CuMn5Pt6 (space group C2/m, #12) was studied in MACE-MPA-0 (machine-learned potential) (remark: not the ground state), where its bulk modulus K equals 161 GPa.
Hg2PbMgTe4 (space group I-42m, #121) was studied in PET-MAD-S 1.6+D3(BJ) (machine-learned potential), where its bulk modulus K equals 36 GPa.
Within r²SCAN, Al6Co5Ir (space group Cmmm, #65) is found to have a bulk modulus K of 206 GPa.
Ga5NiLa (space group P4/mmm, #123) was studied in PBEsol, where its bulk modulus K equals 85 GPa.
Within MACE-MPA-0 (machine-learned potential), Cu3HgS3Te (space group P3m1, #156) is found to have a bulk modulus K of 59 GPa.
Within PET-OMat-S (machine-learned potential), Hf4MnCu (space group P4/mmm) is found to have a bulk modulus K of 121 GPa.
AgCuY2Se4 (space group Pm, #6) was studied in MACE-MPA-0 (machine-learned potential), where its bulk modulus K equals 57 GPa.
HfCu2Se3 (space group C2/m, #12) was studied in PET-OMat-S (machine-learned potential), where its bulk modulus K equals 47 GPa.